Computed values

WC run on iron (Fe) (I4/mmm) finished: density of states N(E) averaged over approximately EF ± 0.4 eV = 1.294 states/eV per atom, largest local magnetic moment (spin contribution) = 1.537 μ_B [measured: Fe (fcc, Fm-3m): ordered moment 0.7 μB (for Fe, metastable fcc phase)]
r²SCAN run on NbTi3O8 (C2/m), +2.4% biaxial strain in the (100) plane (remark: doubtful: the average over energy may be far from the value at the Fermi level itself, and can even change the other way) finished: density of states N(E) averaged over approximately EF ± 0.4 eV = 0.377 states/eV per atom
revPBE run on NbMoN2 (Cm) finished: density of states N(E) averaged over approximately EF ± 0.4 eV = 0.379 states/eV per atom
r²SCAN run on TiVNbCo9 (P4mm) finished: density of states N(E) averaged over approximately EF ± 0.4 eV = 1.045 states/eV per atom
GGA-PBEsol run on HfWO4 (Pc), +2% uniaxial strain along [001] finished: density of states N(E) averaged over approximately EF ± 0.4 eV = 0.348 states/eV per atom
GGA-PBEsol run on ZrFe4Al8 (I4/mmm), no spin (remark: doubtful: the average over energy may be far from the value at the Fermi level itself, and can even change the other way) finished: density of states N(E) averaged over approximately EF ± 0.4 eV = 0.959 states/eV per atom
r²SCAN run on Ti4Co7Ge3Si3 (R3m), -2% biaxial strain in the (0001) plane (remark: doubtful: the average over energy may be far from the value at the Fermi level itself, and can even change the other way) finished: density of states N(E) averaged over approximately EF ± 0.4 eV = 0.702 states/eV per atom
GGA-PBEsol run on Co4NiSi10 (I4/mmm), -3% biaxial strain in the (110) plane, other dimensions held finished: density of states N(E) averaged over approximately EF ± 0.4 eV = 0.256 states/eV per atom, total energy per atom referenced to zero strain = 31.93 meV/atom, average in-plane normal stress (+ tensile, − compressive) = -14.55 GPa